Simulation summary

compound  space group  system  method  remark  result
cubic Y2O3  Ia-3  germanium incorporated on the yttrium sublattice paired with fluorine incorporated on the oxygen sublattice, charge -2, on the Y site with 6 O at 2.25 to 2.33 Å  DFT-r2SCAN  -  Bader charge of one Y atom 5.8 Å from the defect center 2.19 e
Y atom inserted into amorphous Pd80Si20  -  relaxed from the largest voids, mean over sites  DFT-r2SCAN  a learned potential made the glass  QB(Y), relaxed site 1.77 e; volume of the Bader basin of Y at its resting site 13.6 Å3; local magnetic moment of Y in the relaxed position 0 μB; minimum interatomic distance to Y at its resting site 2.73 Å
titanium boride (TiB2)  P6/mmm  yttrium diffusion by exchange with a vacancy, on Ti's site, paired with a vacancy of Ti  DFT-r2SCAN  -  QTAIM charge of Y in the ground-state configuration 1.50 e; Y magnetic moment in the lowest-energy configuration 0 μB; ground-state relaxation volume 8.4 Å3; closest Y-B contact in the lowest-energy structure 2.45 Å; closest Y-Ti contact in the lowest-energy structure 3.04 Å